Calculations on orthorhombic NaSb₂Te₂ in Immm, #71 with r2SCAN+rVV10 yield a compression modulus of 37 GPa. Calculations on tetragonal Ba₂Ta₂O₇ in I4/mmm, #139 with r2SCAN+rVV10 yield a compression modulus of 154 GPa. Calculations on orthorhombic Rh₈CdZn₇Sb₈ in Immm, #71 with r2SCAN+rVV10 yield a compression modulus of 99 GPa. Calculations on rhombohedral Nd₃Pt₂ in R-3, #148 with r²SCAN yield a compression modulus of 72 GPa. With r2SCAN+rVV10, we obtain for monoclinic Cu(BF₄)F₂ in C2/m, #12 a compression modulus of 30 GPa. Calculations on triclinic Hf₆SnO₁₃ in P-1, #2 with r²SCAN yield a compression modulus of 158 GPa. With r²SCAN, we obtain for rhombohedral Ti₄Au₄C₃ in R-3m, #166 a compression modulus of 178 GPa. With r²SCAN, we obtain for monoclinic ZrMo₂O₆ in P2₁/c, #14 a compression modulus of 255 GPa.